Computed values

rutile tin dioxide, tin vacancy (VSn), charge -1, spin 1/2, about C1 symmetry, nucleus: Sn with 6 O at 2.01 to 2.39 Å, 2.39 Å from the atom with the most spin
functional: DD-PBE0 on HSE06 geometries
remark: the state is in doubt; the isotropic part lacks core polarization
Fermi contact term of the ¹¹⁹Sn hyperfine interaction: 112 MHz
¹¹⁹Sn dipolar hyperfine coupling T (A∥ = a_iso + 2T): 1.44 MHz